crystal, system, functional, remark, result
Pd substituting for one Cu atom at a depth of 2.1 Å in Cu(111), -, BEEF-vdW on rescaled rev-vdW-DF2 geometries, the same calculation in rev-vdW-DF2 missed its lab check on pure metals, "substitution energy of Pd for Cu relative to bulk Pd and bulk Cu -0.37 eV; E_seg (vs. equivalent site 4.1 Å deep, negative when this site is preferred) 0.06 eV"
Ag substituting for one Si atom at a depth of 5.1 Å in Si/Ti-terminated Ti₅Si₃(0001), -, rev-vdW-DF2, this method missed its lab check on pure metals, substitution energy of Ag for Si relative to bulk Ag and bulk Si 2.79 eV
La on Hf's site in amorphous Hf41Si11N48, mean over sites, r2SCAN, not checked against measurements; a learned potential made the glass, substitution energy relative to bulk La and bulk Hf 0.68 eV
K atom occupying an W site in amorphous W₂C, site-averaged, RPBE on r²SCAN geometries, not checked against measurements; a learned potential made the glass, substitution energy relative to bulk K and bulk W 4.12 eV
Sc substituting for one Ti atom 4.6 Å beneath the Si/Ti-terminated (131) surface of C54 TiSi₂, lattice constants ordered a < b < c, BEEF-vdW on rescaled rev-vdW-DF2 geometries, the same calculation in rev-vdW-DF2 missed its lab check on pure metals, substitution energy of Sc for Ti relative to bulk Sc and bulk Ti 0.74 eV
"Sc_Si in TaSi₂(101̄2) (Si-terminated, top-plane site)", -, BEEF-vdW on rescaled rev-vdW-DF2 geometries, the same calculation in rev-vdW-DF2 missed its lab check on pure metals, "substitution energy of Sc for Si relative to bulk Sc and bulk Si 0.47 eV; E_seg (vs. equivalent site 4.2 Å deep, negative when this site is preferred) -0.90 eV"